DFT results

Calculations on Li4Ru (No. 139) with r2SCAN yield a mean atomic volume of 14.1 A^3/atom.

Calculations on Tl3TaSe4 (No. 217) with DD-r²SCANH with spin-orbit coupling yield a calculated electronic band gap of 2.67 eV.

With r2SCAN, we obtain for a (11-22) slab of PrPd6Si4 (No. 187) a work function φ of 3.90 eV.

With r2SCAN, we obtain for YSe (P63/mmc) a formation enthalpy of -1.95 eV/atom.

Calculations on LiSrN (P42/mmc) with rev-vdW-DF2 yield a mean atomic volume of 17.9 A^3/atom.

Calculations on NaLi4CuN2 (No. 44) with r2SCAN yield a mean atomic volume of 11.5 A^3/atom.

Calculations on Na3CoF6 (P21/c) with r²SCAN+U yield a formation enthalpy of -2.71 eV/atom.

Calculations on KZn4As3 (No. 166) with HSE06 yield a calculated smallest valence-to-conduction band separation at the same k-point of 0.68 eV.

Calculations on KTaSiO5 (No. 76) with r2SCAN yield a magnetic moment of 0.00 μB per atom.

With HSE06, we obtain for Cs2MgHgBr6 (No. 225) a calculated smallest valence-to-conduction band separation at the same k-point of 1.79 eV.

With r2SCAN, we obtain for LaAlGeSe4 (Ama2) a formation enthalpy of -1.25 eV/atom.

Calculations on Th2SnC6 (P-3m1) with r2SCAN yield a mass per unit volume of 7.76 g/cm^3, an E_compound − E_competing phases of 162 meV atom⁻¹, a cohesive energy per atom of 6.89 eV/atom and a D(E_F) of 0.31 per eV per atom.

Calculations on Ca3Rh4Sn4 (I-43m) with PBEsol yield a λ⟨ω²⟩ of 64 meV² and an Allen–Dynes logarithmic average frequency of 10.5 meV.

With r²SCAN+D3, we obtain for TaAs2S2 (No. 160) a mass per unit volume of 6.20 g/cm^3 and a D(E_F) of 0.546 per eV per atom.

With strained cells' levels (r²SCAN, without spin-orbit coupling), we obtain for Li2CdGeTe4 (No. 121) a valence-band deformation potential of 1.3 eV.

Calculations on SrRhP (No. 187) with PBEsol yield a mean atomic volume of 21.0 A^3/atom.

Calculations on HgPSeS2 (No. 2) with r²SCAN, averaged at 300 K yield a direction-averaged hole mass of 0.87 mₑ.

With r²SCAN with spin-orbit coupling, we obtain for Bi2O2Te (No. 139) a signed inversion gap at the r2SCAN level (positive if normal, negative if inverted) of 0.69 eV.

With PBEsol, we obtain for PbTiS2 (No. 166) a calculated electronic band gap of 0.00 eV.

With r2SCAN, we obtain for KZn2F5 (No. 65) a formation enthalpy of -2.71 eV/atom.

Calculations on Na2GeAs2 (Ibam) with HSE06 yield a calculated smallest valence-to-conduction band separation at the same k-point of 1.32 eV.

Calculations on Th3Ni3Sb4 (No. 220) with r²SCAN+rVV10 yield a formation enthalpy of -1.01 eV/atom.

Calculations on LiVO3 (No. 167) with r2SCAN yield a mean atomic volume of 9.1 A^3/atom.

Calculations on ZrSiSe (No. 129) with PBEsol yield a phonon contribution to the resistivity at room temperature along the best-conducting axis of 15.42 μΩ-cm, a ratio of the resistivity along the least conductive direction to that along the most conductive of 3.44, an electron-phonon resistivity at 77 K in the Ziman approximation of 2.05 μΩ-cm, a temperature coefficient of the phonon-limited resistivity at room temperature of 0.40 % per K, an electron mean free time in the Drude model at room temperature of 41.1 fs and a plasma frequency (PBEsol) of 2.43 eV.

Calculations on Hg3Sb2F12 (No. 2) with HSE06 yield a calculated smallest valence-to-conduction band separation at the same k-point of 2.87 eV.

With r2SCAN, we obtain for KCu3Se2 (P-3m1) an ε_∞ of 5.95.

Calculations on KTlCl (No. 63) with r²SCAN+rVV10, for the best-conducting or the mean polarisation yield an energy ħω_pl of the lowest plasma resonance (highest-conductivity or mean polarisation) of 4.09 eV.

With HSE06, we obtain for KSrP (No. 189) a calculated electronic band gap of 1.49 eV.

With r2SCAN, we obtain for LiRh2Zn (No. 225) a formation enthalpy of -0.20 eV/atom.

Calculations on NaCaIn2Se4 (I-4m2) with r²SCAN+rVV10 yield a formation enthalpy of -1.18 eV/atom.

Calculations on KC2N3 (No. 15) with HSE06+D3 yield a formation enthalpy of -0.22 eV/atom.

Calculations on CrB-type HfAl (No. 63) with phonons alone in PBEsol, at 300 K yield an electronic mean free path ℓ at room temperature of 4.9 nm.